DFT results

Formula, Symmetry, System, Functional, Remark, Result
N-Nb2O5, -, (100) in-plane biaxial strain of +1.5%, PBEsol, -, total energy per atom referenced to zero strain 4.949 meV per atom; direction-averaged in-plane stress σip (positive for tension) 3.768 GPa
Bi2Te3O10, "C2/c, No. 15", (001) in-plane biaxial strain of -2.25%, MACE-MPA-0 (machine-learned potential), doubtful: it relaxed to a cell whose proportions differ from the given one's by over 8%, total energy per atom referenced to zero strain 3.179 meV per atom; direction-averaged in-plane stress σip (positive for tension) -1.357 GPa
MnGa4, "Im-3m, No. 229", "(110)-plane biaxial strain: +2%, cell clamped out of plane", SevenNet-0 (machine-learned potential), not the ground state, total energy per atom referenced to zero strain 8.688 meV per atom; direction-averaged in-plane stress σip (positive for tension) 3.677 GPa
Li4CuBr5, "R3m, No. 160", +2% [11-20] uniaxial strain, PET-MAD-S 1.6 (machine-learned potential), -, total energy per atom referenced to zero strain 0.706 meV per atom; stress along the uniaxial loading direction (positive for tension) 0.455 GPa
Sr3V2O8, "C2, No. 5", (001) in-plane biaxial strain of +1.6%, PBEsol, -, total energy per atom referenced to zero strain 2.450 meV per atom; direction-averaged in-plane stress σip (positive for tension) 1.963 GPa
Na4MgSi2Se6, C2, -1% uniaxial strain along [100], r2SCAN, -, total energy per atom referenced to zero strain 0.514 meV per atom; stress along the uniaxial loading direction (positive for tension) -0.646 GPa
IrMn, P4/mmm, +1.2% shear strain between [110] and [001], MACE-MPA-0 (machine-learned potential), -, total energy per atom referenced to zero strain 0.996 meV per atom; σ_shear 1.947 GPa
Hg2SO4, P2/c, -2.4% uniaxial strain along [010], rev-vdW-DF2, -, total energy per atom referenced to zero strain 0.879 meV per atom; stress along the uniaxial loading direction (positive for tension) -0.567 GPa
Sc2Au2Cd3, "R-3m, No. 166", "(0001)-plane biaxial strain: -3.6%, cell clamped out of plane", PET-MAD-S 1.6 (machine-learned potential), -, total energy per atom referenced to zero strain 37.49 meV per atom; direction-averaged in-plane stress σip (positive for tension) -8.970 GPa
Pb2CdSnS4, "P4mm, No. 99", "(001)-plane biaxial strain: +1.5%, cell clamped out of plane", r2SCAN, -, total energy per atom referenced to zero strain 4.489 meV per atom; direction-averaged in-plane stress σip (positive for tension) 1.996 GPa
Zn2Sn2BiAsSb2, "P1, No. 1", +2.4% [001] uniaxial strain, SevenNet-l3i5 (machine-learned potential), -, total energy per atom referenced to zero strain 1.938 meV per atom; stress along the uniaxial loading direction (positive for tension) 0.822 GPa
Au2ClF3, "C2, No. 5", applied [001]–[010] shear of +1.8%, r²SCAN+D3(BJ), -, total energy per atom referenced to zero strain -0.482 meV per atom; σ_shear -0.154 GPa
Pb, "Im-3m, No. 229", +1% [001] uniaxial strain, MEAM (force field), -, total energy per atom referenced to zero strain 0.174 meV per atom; stress along the uniaxial loading direction (positive for tension) 0.203 GPa
ordered InAs0.875Sb0.125, "P-4m2, No. 115", "(001)-plane biaxial strain: +3.6%, cell clamped out of plane", r2SCAN, -, total energy per atom referenced to zero strain 26.22 meV per atom; direction-averaged in-plane stress σip (positive for tension) 3.700 GPa
ordered Cs0.5Rb0.5H, "P4/mmm, No. 123", (110) in-plane biaxial strain of +1.2%, PBEsol+D3(BJ), -, total energy per atom referenced to zero strain 0.827 meV per atom; direction-averaged in-plane stress σip (positive for tension) 0.458 GPa
Ni5In3, Cmmm, "+1.6% biaxial strain in the (010) plane, other dimensions held", SevenNet-l3i5 (machine-learned potential), -, total energy per atom referenced to zero strain 6.334 meV per atom; direction-averaged in-plane stress σip (positive for tension) 4.228 GPa
WCrNi, "Imma, No. 74", (010) in-plane biaxial strain of +2%, PET-MAD-S 1.6 (machine-learned potential), -, total energy per atom referenced to zero strain 10.41 meV per atom; direction-averaged in-plane stress σip (positive for tension) 6.780 GPa
Ti2HfMoC4, "C2/m, No. 12", (001) in-plane biaxial strain of -0.75%, CHGNet 0.3.0 (machine-learned potential), -, total energy per atom referenced to zero strain 1.317 meV per atom; direction-averaged in-plane stress σip (positive for tension) -2.606 GPa
ordered Sc2Te0.5Se2.5, "C2, No. 5", +3.6% [100] uniaxial strain, PET-OMat-S (machine-learned potential), -, total energy per atom referenced to zero strain 6.176 meV per atom; stress along the uniaxial loading direction (positive for tension) 2.216 GPa
Hg3Zn4Te7, "R3m, No. 160", (0001) in-plane biaxial strain of -3%, r2SCAN, -, total energy per atom referenced to zero strain 15.77 meV per atom; direction-averaged in-plane stress σip (positive for tension) -2.724 GPa
Hf3IrPdIn3, "P-6, No. 174", (11-20) in-plane biaxial strain of -2%, PBEsol, doubtful, total energy per atom referenced to zero strain 10.52 meV per atom
ScHf2Fe9, "R-3m, No. 166", -1.5% [0001] uniaxial strain, PET-OMat-S (machine-learned potential), -, total energy per atom referenced to zero strain 1.969 meV per atom; stress along the uniaxial loading direction (positive for tension) -3.128 GPa
Pb2CrWO6, "Fm-3m, No. 225", -0.8% [110] uniaxial strain, CHGNet 0.3.0 (machine-learned potential), -, total energy per atom referenced to zero strain 0.221 meV per atom; stress along the uniaxial loading direction (positive for tension) -0.838 GPa
Ag2Cu4Pt, "Imm2, No. 44", +2.4% [100] uniaxial strain, PET-OMAD-S (machine-learned potential), -, total energy per atom referenced to zero strain 2.248 meV per atom; stress along the uniaxial loading direction (positive for tension) 1.821 GPa